SevenNet-0 (machine-learned potential) run on Ba3InO (space group Pm-3m) finished: bulk modulus B = 42 GPa
HSE06 run on InSbSn (space group P3m1), +0.75% uniaxial strain along [0001] finished: atomic volume = 30 Å3/atom
r²SCAN run on AlMn4Tl (space group Cmmm) finished: density of states within about 0.2 eV of the Fermi energy = 0.924 states/eV per atom
r²SCAN+D3(BJ) run on HfS3Se3Sn2 (space group R3) finished: atomic volume = 25 Å3/atom